With HSE06 with spin-orbit coupling, we obtain for BaPbTeIF (P4/nmm) a difference between the direct and fundamental band gaps (HSE06+SOC) of 0.03 eV and a HSE06 band gap reduction due to spin-orbit coupling of 0.71 eV.
Calculations on Be4Si3BC3N (R3m) with HSE06 with spin-orbit coupling yield a difference between the direct and fundamental band gaps (HSE06+SOC) of 2.72 eV and a HSE06 band gap reduction due to spin-orbit coupling of 0.01 eV.
Calculations on Ca4MgTeSe4 (#87) with HSE06 with spin-orbit coupling yield a difference between the direct and fundamental band gaps (HSE06+SOC) of 0.40 eV and a HSE06 band gap reduction due to spin-orbit coupling of 0.20 eV.
With HSE06 with spin-orbit coupling, we obtain for vacancy-ordered double perovskite cesium hexaiodoplatinate a difference between the direct and fundamental band gaps (HSE06+SOC) of 0.16 eV and a HSE06 band gap reduction due to spin-orbit coupling of 0.12 eV.